Simulation summary

bare monoclinic HfO2(-111), one impact of a neutral 25 eV Ne atom, incident along the normal, aimed at a point 0.1 Å from the highest Hf atom, on a line that passes 1.69 Å from O at the top and 0.10 Å from Hf 0.9 Å below the top, slab at 0 K by r2SCAN molecular dynamics (remark: not checked against measurements; one trajectory, not a mean) -> kinetic energy of the reflected neon atom 16.27 eV, E_f/Ei of the scattered Ne 65.1 %, exit angle of the scattered Ne from the surface normal 12 deg, lab-frame scattering angle of reflected Ne w.r.t. its incident direction 168 deg